[GAM] NbPt (Pmma), (100) slab, 4.6 Å film (remark: doubtful: it includes the strain energy of another functional's geometry): surface formation energy = 2.15 J/m²
[DFT-r2SCAN] Ti8CoRu11Ir4Al8 (I4mm): D(E) averaged from about 0.4 eV below to about 0.4 eV above EF = 0.266 states/eV per atom
[DFT-PBEsol] Hf₃Co₂Cu (P4/mmm), (110) slab, 4.4 Å film: surface formation energy = 1.78 J/m²
[DFT (LDA)] AuBi2As (R3m), Sn substituting for Bi (site 1 of 2), 12.5% Sn: D(E) averaged from about 0.4 eV below to about 0.4 eV above EF = 0.468 states/eV per atom
[DFT-HSE06] Sc5ZrRu6 (Immm): calculated band-gap energy = 0.00 eV
[DFT-HSE06] MnPd4 (I4/m), (001) surface, 5.9 Å film (remark: not the ground state): net magnetization = 0.96 μB/atom
[DFT-PBEsol] CaAuAs (P6₃mc), (112̄0) slab, 8.8 Å film: surface formation energy = 0.91 J/m²
[DFT-PBEsol] CsRh₂As₂ (I4/mmm), (100) slab, 8.0 Å film: surface formation energy = 0.96 J/m²
[optPBE-vdW] LaScGa₂ (P4/mmm), lithium at the gallium position (Li_{Ga}), 5% Li: D(E) averaged from about 0.4 eV below to about 0.4 eV above EF = 0.688 states/eV per atom
[HISS] Sb₂Te₂SeS (P1̄) (remark: doubtful: this method may have relaxed the cell to another structure than the given one): calculated band-gap energy = 1.65 eV
[DFT-HSE06] Ta₃W₄Mo₂ (P3̄m1), (101̄0) slab, 7.8 Å film: D(E) averaged from about 0.2 eV below to about 0.2 eV above EF = 0.660 states/eV per atom
[MACE-MPA-0 (machine-learned potential)] V₄ZnC₂S (P6̄m2), neutral zinc on the carbon site (Zn_{C}), 32-atom cell, from the pure elements: E_form = 4.07 eV
[r2SCAN+rVV10+SOC] Zr5Pt3 (P63/mcm), Nb substituting for Zr (8-fold site), 1 in 20 (remark: doubtful: it includes the strain energy of another functional's geometry): ΔE_sub = 0.23 eV
[DFT-PBEsol] LaYIr₂P₂O₂ (P4mm), sulfur at the phosphorus position (S_{P}) (site 1 of 2), 1 in 8: ΔE_sub = 0.88 eV
[DFT-PBEsol] MnPt₆Ni₅ (P2/m): average volume per atom = 13.0 Å³/atom
[v2-sregTM] Ti₂W₃, (0001) surface slab, about 9 Å thick ({111} on the underlying cubic axes): work function Φ = 3.62 eV